PET-MAD-S 1.6 (machine-learned potential) gives Al₂GaB₂P₅ [R3m] an elastic tensor component C44 of 60.48 GPa, a Voigt-Reuss-Hill Poisson ratio ν_VRH of 0.229, a Vickers hardness predicted by an empirical model of 10.36 GPa, a polycrystalline longitudinal sound velocity of 8.104 km s⁻¹, a transverse sound velocity v_t of the polycrystalline aggregate of 4.806 km s⁻¹ and a Debye temperature (elastic) of 619.0 K.
r2SCAN gives ZrCo2P2 [P-3m1] (at 3 GPa) an electronic density of states near the Fermi level (within about 0.2 eV) of 0.800 states/eV per atom.
PBEsol predicts that Zn₂CdMg₂S₅ [R3m] has a cell volume per atom of 21.6 Å^3/atom.
BLYP predicts that Zn₃Pt₃Zr₂Hf [Amm2] (remark: doubtful: it includes the strain energy of another functional's geometry) has a formation enthalpy of -0.84 eV per atom.
RPA@r2SCAN predicts that VLiF₆ [Fm3̄m] has a formation enthalpy of -2.77 eV per atom.
r2SCAN+SOC gives HgRb₂F₆ [Fm3̄m] a formation enthalpy of -1.95 eV per atom.
EAM (force field) gives Co2PtNi [I4/mmm] a cell volume per atom of 11.7 Å^3/atom.
PBEsol predicts that Zn₂NaRbSb₂ [P3̄m1] has a Debye temperature (elastic) of 220.6 K.
r2SCAN predicts that Sn₃C₆Si [R3m] has a lowest zone-centre optic mode frequency (negative when imaginary) of 45.22 cm⁻¹.
PBEsol gives HfAl₂PbSe₆ [R3̄] (remark: doubtful) a m_h* (harmonic average over directions) of 0.330 mₑ.
r2SCAN predicts that CdHgSSe [Pmm2] has a density of 6.424 g/cm^3, a mean nearest-neighbor separation of 2.585 Å, a lattice constant a of 4.268 Å, a unit-cell parameter b of 4.272 Å, a cell length c of 6.011 Å and an average of the 4 shortest interatomic distances from the Hg site of 2.623 Å.
PET-MAD-S 1.6+D3(BJ) (machine-learned potential) gives TiHfSi₂C₄ [P3m1] a cell volume per atom of 12.3 Å^3/atom.